{"compound": "surface-fluorinated (-111)-oriented monoclinic HfO2 (fluorine areal density 18.3 nm⁻²)", "system": "surface F atom (bonded to Hf, and to Al of the adsorbate; 0.5 Å below the adsorbate-free surface's top heavy atom) beside intact adsorbed AlMe2(OiPr), coverage 0.76 per nm²", "method": "HSE06 ΔSCF on r2SCAN+rVV10 geometries", "remark": "its lab check passed, but had no case like this; the surface is metastable, as it has a lower form; a bond of the surface opens", "F 1s core-level binding energy (CLBE, from the surface's pre-adsorption vacuum level, aligned to one measured peak) [eV]": 692.98}